Computed values

| compound | functional | remark | result |
|---|---|---|---|
| an O vacancy in amorphous In-Ga-Zn oxide (In:Ga:Zn = 3:1:1) | HSE06 (relaxed in HSE06) | a learned potential made the glass; probably too shallow; leaves out levels buried in the valence band; some of its traps are shallow in r2SCAN, and may ionise in a larger cell | site-to-site standard deviation of the filled Kohn-Sham defect level, q = 0 0.34 eV |
| O vacancy capturing one H in amorphous Ga-Zn-O (Ga:Zn = 1:5) | DD-PBE0 | a learned potential made the glass; not checked against measurements; leaves out levels buried in the valence band; some of its traps are shallow in r2SCAN, and may ionise in a larger cell | site-to-site standard deviation of the filled Kohn-Sham defect level, q = -1 0.49 eV |
| V_O in a-In-Ga-Zn-O (In:Ga:Zn = 1:2:1) | HSE06 (relaxed in HSE06) | a learned potential made the glass; probably too shallow; leaves out levels buried in the valence band | site-to-site standard deviation of the filled Kohn-Sham defect level, q = 0 0.30 eV |
| missing oxygen atom in the amorphous InGaZnO₄ network | r2SCAN | a learned potential made the glass; probably too shallow; leaves out levels buried in the valence band; some of its traps are shallow in r2SCAN, and may ionise in a larger cell | site-to-site standard deviation of the filled Kohn-Sham defect level, q = 0 0.30 eV |
| H interstitial in amorphous In-Zn-O (In:Zn = 1:3) | DD-PBE0 | a learned potential made the glass; not checked against measurements; leaves out levels buried in the valence band; some of its traps are shallow in r2SCAN, and may ionise in a larger cell | standard deviation over sites of the filled Kohn-Sham defect level (charge -1, as a hydroxyl beside two trapped electrons) 0.41 eV |
| interstitial H in amorphous In-Ga-Zn oxide (In:Ga:Zn = 2:1:2) | r2SCAN | a learned potential made the glass; not checked against measurements; leaves out levels buried in the valence band; some of its traps are shallow in r2SCAN, and may ionise in a larger cell | standard deviation over sites of the filled Kohn-Sham defect level (charge -1, as a hydroxyl beside two trapped electrons) 0.31 eV |
| missing oxygen atom in the amorphous In₂O₃ network | HSE06 | a learned potential made the glass; probably too shallow; leaves out levels buried in the valence band; some of its traps are shallow in r2SCAN, and may ionise in a larger cell | site-to-site standard deviation of the filled Kohn-Sham defect level, q = 0 0.32 eV |
| H interstitial in amorphous In-Ga-O (In:Ga = 3:1) | HISS | a learned potential made the glass; not checked against measurements; leaves out levels buried in the valence band; some of its traps are shallow in r2SCAN, and may ionise in a larger cell | standard deviation over sites of the filled Kohn-Sham defect level (charge -1, as a hydroxyl beside two trapped electrons) 0.46 eV |
| oxygen vacancy in amorphous gallium–zinc oxide (Ga:Zn atomic ratio 5:1) | DD-PBE0 | a learned potential made the glass; may be too deep; leaves out levels buried in the valence band | site-to-site standard deviation of the filled Kohn-Sham defect level, q = 0 0.35 eV |
| single hydrogen atom at an oxygen vacancy site in amorphous In-Ga-Zn oxide, cation ratio In:Ga:Zn = 1:1:2 | r2SCAN | a learned potential made the glass; not checked against measurements; leaves out levels buried in the valence band; some of its traps are shallow in r2SCAN, and may ionise in a larger cell | site-to-site standard deviation of the filled Kohn-Sham defect level, q = -1 0.28 eV |
| O vacancy capturing one H in amorphous In-Ga-O (In:Ga = 1:5) | r2SCAN | a learned potential made the glass; not checked against measurements; leaves out levels buried in the valence band; some of its traps are shallow in r2SCAN, and may ionise in a larger cell | site-to-site standard deviation of the filled Kohn-Sham defect level, q = -1 0.34 eV |
| H at an interstitial site in amorphous In-Ga-Zn oxide (In:Ga:Zn = 3:1:2 at. ratio) | r2SCAN | a learned potential made the glass; not checked against measurements; leaves out levels buried in the valence band; some of its traps are shallow in r2SCAN, and may ionise in a larger cell | standard deviation over sites of the filled Kohn-Sham defect level (charge -1, as a hydroxyl beside two trapped electrons) 0.27 eV |
| H interstitial in amorphous Ga-Zn-O (Ga:Zn = 2:1) | DD-PBE0 | a learned potential made the glass; not checked against measurements; leaves out levels buried in the valence band; some of its traps are shallow in r2SCAN, and may ionise in a larger cell | standard deviation over sites of the filled Kohn-Sham defect level (charge -1, as a hydroxyl beside two trapped electrons) 0.50 eV |
| single hydrogen atom at an oxygen vacancy site in amorphous In-Ga-Zn oxide, cation ratio In:Ga:Zn = 1:3:2 | HISS | a learned potential made the glass; not checked against measurements; leaves out levels buried in the valence band; some of its traps are shallow in r2SCAN, and may ionise in a larger cell | site-to-site standard deviation of the filled Kohn-Sham defect level, q = -1 0.55 eV |
| single hydrogen atom at an oxygen vacancy site in amorphous In-Ga-Zn oxide, cation ratio In:Ga:Zn = 2:1:1 | HSE06 | a learned potential made the glass; not checked against measurements; leaves out levels buried in the valence band; some of its traps are shallow in r2SCAN, and may ionise in a larger cell | site-to-site standard deviation of the filled Kohn-Sham defect level, q = -1 0.37 eV |
| oxygen vacancy in amorphous indium–zinc oxide (In:Zn atomic ratio 5:1) | HSE06 (relaxed in HSE06) | a learned potential made the glass; probably too shallow; leaves out levels buried in the valence band; some of its traps are shallow in r2SCAN, and may ionise in a larger cell | site-to-site standard deviation of the filled Kohn-Sham defect level, q = 0 0.28 eV |